Calculated properties

We ran non-spin-polarized r2SCAN+rVV10//rev-vdW-DF2 in VASP on the surface reaction SiBrI3(a) → SiI3(a) + Br(a) over HfSi(210) (remark: the same calculation in rev-vdW-DF2 missed its lab check; these minima needn't be the lowest) and found that its forward energy barrier measured from the nearest reactant-side minimum along the reaction path is -0.002 eV and its barrier of the reverse reaction from the nearest minimum on the product side of the transition state is 0.264 eV. We ran non-spin-polarized r2SCAN+rVV10//rev-vdW-DF2 in VASP on the reaction H2* + Br* → HBr* + H* on Mo5Si3(110) (remark: the same calculation in rev-vdW-DF2 missed its lab check; these minima needn't be the lowest) and found that its forward energy barrier measured from the nearest reactant-side minimum along the reaction path is 0.797 eV and its barrier of the reverse reaction from the nearest minimum on the product side of the transition state is 0.463 eV.